Simulation summary

| compound | case | functional | remark | TS energy vs. gas-phase reactant [eV] |
|---|---|---|---|---|
| reaction RuCp2* → Ru(cyclo[CCHCHCHCH])(Cp)* + H* on Ru(0001) precovered with 7.5 NH per nm² | simulation cell of 1.59 nm² in the surface plane | RPBE//rev-vdW-DF2 | any barrier to entering the layer is left out | 1.51 |
| reaction Rh(cod)(Cp)* → Rh(cyclo[CCHCHCHCH])(cod)* + H* on Rh(111) precovered with 5.1 O per nm² | 1.57 nm² cell, cod: 1,5-cyclooctadiene | r²SCAN+rVV10//rev-vdW-DF2 | the same calculation in rev-vdW-DF2 missed its lab check on clean surfaces' barriers; the barrier may be too high, as the path starts above the reactants' lowest state; any barrier to entering the layer is left out; the slab's lower magnetic state isn't used | -1.27 |